Crystal & Symmetry & Functional & net magnetization [Bohr magnetons per atom] \\
\hline
Cs2NiO3 & Cmcm & r²SCAN & 0.00 \\